Crystal & Theory & Result \\
\hline
protolytic elimination of HCl from BCl$_{2}$NH$_{2}$ + NH$_{3}$ to form BCl(NH$_{2}$)$_{2}$ in the gas phase & ωB97X-D3(BJ) & d(B-Cl) for the reacting bond of reactant 1 1.76 Å; Mayer's bond order for the reacting boron-chlorine bond in the first-listed reactant 1.24; Hirshfeld charge q_B in reactant 1 0.17 e; length of the reacting H–N bond in the second reactant 1.01 Å; Mayer bond order in reactant 2 of the H–N bond involved in the reaction 1.00 \\
gas-phase abstraction from BCl$_{3}$ by GeH$_{3}$ to form BCl$_{2}$ and GeH$_{3}$Cl & ωB97X-D3(BJ) & d(B-Cl) for the reacting bond of reactant 1 1.74 Å; Mayer's bond order for the reacting boron-chlorine bond in the first-listed reactant 1.33; Hirshfeld charge q_B in reactant 1 0.16 e \\